compound & symmetry & case & method & effective polar phonon frequency in energy units [meV] & longitudinal elastic constant cl (input to AMSET) [GPa] \\
\hline
ZnTiN2 & Pna21 & temperature: 300, carriers: electrons, doping: 19 & r2SCAN meta-GGA & 79 & 252 \\
Sr16ZrGe15O48 & Fm-3m, cubic & temperature: 300, carriers: electrons, doping: 19 & r2SCAN meta-GGA & 70 & 366 \\
Ag3PSe4 & Pmn21 & temperature: 300, carriers: electrons, doping: 19 & r2SCAN meta-GGA & 14 & 58 \\